DFT results

We ran PBEsol (partly with r2SCAN force constants) + T-matrix and Boltzmann transport on interstitial Mg in 3C-SiC in F-43m (charge +2, no free-carrier scattering, 1e20 defects/cm³, 300 K, relaxation-time approximation) (remark: the same calculation in r2SCAN missed its lab check on dopants that give free carriers; the defect's scattering is probably a little low; may not be converged in the phonon mesh) and found that its phonon frequency (below which 50% of the heat is carried) is 3.4 THz and its phonon mean free path (below which 50% of the heat is carried) is 950 nm. We ran PBEsol (partly with r2SCAN force constants) + T-matrix and Boltzmann transport on a Mn atom occupying a Mg lattice site (Mn_Mg) in magnesia (MgO) (neutral charge state, spin moment 5 μB, defect density 1×10²⁰ cm⁻³, within the RTA at 300 K) (remark: the same calculation in r2SCAN missed its lab check; leaves out scattering by the defect's spin or reorientation) and found that its phonon frequency (below which 50% of the heat is carried) is 6.6 THz and its phonon mean free path (below which 50% of the heat is carried) is 28 nm. We ran r2SCAN + T-matrix and Boltzmann transport on a Ni atom occupying a Ga lattice site (Ni_Ga) in beta-gallia (octahedral Ga site, charge -1, 2 unpaired electrons, no free-carrier scattering, 1e20 defects/cm³, 300 K, relaxation-time approximation) (remark: this method missed its lab check on dopants that give free carriers; the defect's scattering is probably a little low; leaves out scattering by the defect's spin or reorientation) and found that its phonon frequency (below which 50% of the heat is carried) is 2.3 THz and its phonon mean free path (below which 50% of the heat is carried) is 83 nm. When Pt on Zn's site in ZnInGaO4 in R3m (ordered model, charge +2, 2 unpaired electrons, no free-carrier scattering, 1e20 defects/cm³, 300 K, relaxation-time approximation) is calculated with r2SCAN + T-matrix and Boltzmann transport (remark: this method missed its lab check on dopants that give free carriers; the defect's scattering is probably a little low; leaves out scattering by the defect's spin or reorientation; the real, disordered material conducts heat much less well), the phonon frequency (below which 50% of the heat is carried) is 1.9 THz and the phonon mean free path (below which 50% of the heat is carried) is 73 nm. When an As atom occupying an Al lattice site (As_Al) in aluminium nitride (AlN) (BTE-RTA at 300 K, neutral defect density of 1e20 cm^-3) is calculated with r2SCAN + T-matrix and Boltzmann transport (remark: this method missed its lab check), the phonon frequency (below which 50% of the heat is carried) is 5.0 THz and the phonon mean free path (below which 50% of the heat is carried) is 72 nm. When a Ru atom occupying a Ga lattice site (Ru_Ga) in gallium(III) arsenide (GaAs) (defects of charge +1 at 1×10²⁰ cm⁻³, 300 K, single-mode relaxation time approximation, no scattering by free electrons or holes) is calculated with HSE06 (partly with r2SCAN force constants) + T-matrix and Boltzmann transport (remark: the same calculation in r2SCAN missed its lab check on dopants that give free carriers; the defect's scattering is probably a little low; from a small supercell, whose images affect the defect strongly), the phonon frequency (below which 50% of the heat is carried) is 1.6 THz and the phonon mean free path (below which 50% of the heat is carried) is 240 nm. When a Cl atom occupying an O lattice site (Cl_O) in bixbyite indium sesquioxide in #206 (defects of charge +1 at 1×10²⁰ cm⁻³, 300 K, single-mode relaxation time approximation, no scattering by free electrons or holes) is calculated with HSE06 (partly with r2SCAN force constants) + T-matrix and Boltzmann transport (remark: the same calculation in r2SCAN missed its lab check on dopants that give free carriers; the defect's scattering is probably a little low), the phonon frequency (below which 50% of the heat is carried) is 1.4 THz and the phonon mean free path (below which 50% of the heat is carried) is 120 nm. We ran HSE06 (partly with r2SCAN force constants) + T-matrix and Boltzmann transport on a Ni interstitial (Ni_i) in cubic boron monoarsenide in #216 (BTE-RTA at 300 K, neutral defect density of 1e20 cm^-3) (remark: the same calculation in r2SCAN missed its lab check) and found that its phonon frequency (below which 50% of the heat is carried) is 5.0 THz and its phonon mean free path (below which 50% of the heat is carried) is 170 nm. When a P atom occupying a Si lattice site (P_Si) in β-trisilicon tetranitride (q = -1, P relaxed off-site to a vacancy–interstitial-like geometry, no electron–phonon scattering, defect density 1e20 cm⁻³, T = 300 K, relaxation time approximation) is calculated with HSE06 (partly with r2SCAN force constants) + T-matrix and Boltzmann transport (remark: the same calculation in r2SCAN missed its lab check on dopants that give free carriers; the defect's scattering is probably a little low; this method makes the pure crystal's conductivity far too high), the phonon frequency (below which 50% of the heat is carried) is 3.6 THz and the phonon mean free path (below which 50% of the heat is carried) is 370 nm. When Pd on Al's site in α-Al2O3 in R-3c (charge +1, no free-carrier scattering, 1e20 defects/cm³, 300 K, relaxation-time approximation) is calculated with HSE06 (partly with r2SCAN force constants) + T-matrix and Boltzmann transport (remark: the same calculation in r2SCAN missed its lab check on dopants that give free carriers; the defect's scattering is probably a little low), the phonon frequency (below which 50% of the heat is carried) is 4.2 THz and the phonon mean free path (below which 50% of the heat is carried) is 46 nm. When Hf on B's site in zinc-blende BP in F-43m (charge +1, Hf relaxed off the site, no free-carrier scattering, 1e20 defects/cm³, 300 K, relaxation-time approximation) is calculated with HSE06 (partly with r2SCAN force constants) + T-matrix and Boltzmann transport (remark: the same calculation in r2SCAN missed its lab check on dopants that give free carriers; from a small supercell, whose images affect the defect strongly), the phonon frequency (below which 50% of the heat is carried) is 5.8 THz and the phonon mean free path (below which 50% of the heat is carried) is 64 nm. When a Ba atom occupying a Ga lattice site (Ba_Ga) in gallium(III) nitride (GaN) (defects of charge -1 at 1×10²⁰ cm⁻³, 300 K, single-mode relaxation time approximation, no scattering by free electrons or holes) is calculated with r2SCAN + T-matrix and Boltzmann transport (remark: this method missed its lab check on dopants that give free carriers; the defect's scattering is probably a little low), the phonon frequency (below which 50% of the heat is carried) is 3.3 THz and the phonon mean free path (below which 50% of the heat is carried) is 120 nm. We ran r2SCAN + T-matrix and Boltzmann transport on a substitutional Se atom (Se_C) in carbon (C) in #227 (defects of charge +2 at 1×10²⁰ cm⁻³, 300 K, single-mode relaxation time approximation, no scattering by free electrons or holes) (remark: this method missed its lab check on dopants that give free carriers) and found that its phonon frequency (below which 50% of the heat is carried) is 8.9 THz and its phonon mean free path (below which 50% of the heat is carried) is 190 nm. We ran HSE06 (partly with r2SCAN force constants) + T-matrix and Boltzmann transport on a substitutional Si atom (Si_Ge) in germanium (Ge) (BTE-RTA at 300 K, neutral defect density of 1e20 cm^-3) (remark: the same calculation in r2SCAN missed its lab check) and found that its phonon frequency (below which 50% of the heat is carried) is 1.3 THz and its phonon mean free path (below which 50% of the heat is carried) is 530 nm. When Ta on B's site in BN in F-43m (charge +2, no free-carrier scattering, 1e20 defects/cm³, 300 K, relaxation-time approximation) is calculated with PBEsol (partly with r2SCAN force constants) + T-matrix and Boltzmann transport (remark: the same calculation in r2SCAN missed its lab check on dopants that give free carriers; the defect's scattering is probably a little low; from a small supercell, whose images affect the defect strongly), the phonon frequency (below which 50% of the heat is carried) is 13 THz and the phonon mean free path (below which 50% of the heat is carried) is 61 nm. When interstitial Ni in monoclinic HfO2 in P21/c (charge +2, no free-carrier scattering, 1e20 defects/cm³, 300 K, relaxation-time approximation) is calculated with HSE06 (partly with r2SCAN force constants) + T-matrix and Boltzmann transport (remark: the same calculation in r2SCAN missed its lab check on dopants that give free carriers; the defect's scattering is probably a little low; the host's anharmonic force constants fit less well than usual), the phonon frequency (below which 50% of the heat is carried) is 2.2 THz and the phonon mean free path (below which 50% of the heat is carried) is 41 nm. When the O vacancy in monoclinic zirconium oxide (threefold-coordinated O site, +2 charge state, free-carrier scattering neglected, defect concentration 1×10²⁰ cm⁻³, T = 300 K, RTA) is calculated with r2SCAN + T-matrix and Boltzmann transport (remark: this method missed its lab check on dopants that give free carriers; the defect's scattering is probably a little low; the host's anharmonic force constants fit less well than usual; a lower structure may have been missed; this charge state may not be the stable one), the phonon frequency (below which 50% of the heat is carried) is 2.7 THz and the phonon mean free path (below which 50% of the heat is carried) is 25 nm. When a vanadium atom occupying a Ge lattice site in zinc-blende GeSi in #216 (300 K, relaxation time approx., ordered approximant, 1e20 defects/cc, each with charge -1 and 2 unpaired e⁻, excl. free-carrier scattering) is calculated with r2SCAN + T-matrix and Boltzmann transport (remark: this method missed its lab check on dopants that give free carriers; leaves out scattering by the defect's spin or reorientation; the real, disordered material conducts heat much less well), the phonon frequency (below which 50% of the heat is carried) is 1.7 THz and the phonon mean free path (below which 50% of the heat is carried) is 580 nm. When a Cu interstitial (Cu_i) in zinc(II) oxide (ZnO) (defects of charge +1 at 1×10²⁰ cm⁻³, 300 K, single-mode relaxation time approximation, no scattering by free electrons or holes) is calculated with HSE06 (partly with r2SCAN force constants) + T-matrix and Boltzmann transport (remark: the same calculation in r2SCAN missed its lab check on dopants that give free carriers; the defect's scattering is probably a little low), the phonon frequency (below which 50% of the heat is carried) is 1.6 THz and the phonon mean free path (below which 50% of the heat is carried) is 160 nm. When a Sn atom occupying a Ga lattice site (Sn_Ga) in gallium(III) antimonide (GaSb) (defects of charge +1 at 1×10²⁰ cm⁻³, 300 K, single-mode relaxation time approximation, no scattering by free electrons or holes) is calculated with r2SCAN + T-matrix and Boltzmann transport (remark: this method missed its lab check on dopants that give free carriers; the defect's scattering is probably a little low), the phonon frequency (below which 50% of the heat is carried) is 1.1 THz and the phonon mean free path (below which 50% of the heat is carried) is 560 nm. We ran PBEsol (partly with r2SCAN force constants) + T-matrix and Boltzmann transport on the P vacancy in B3 aluminium phosphide (defects of charge +3 at 1×10²⁰ cm⁻³, 300 K, single-mode relaxation time approximation, no scattering by free electrons or holes) (remark: the same calculation in r2SCAN missed its lab check on dopants that give free carriers; the defect's scattering is probably a little low; a lower structure may have been missed; this charge state may not be the stable one) and found that its phonon frequency (below which 50% of the heat is carried) is 1.7 THz and its phonon mean free path (below which 50% of the heat is carried) is 230 nm.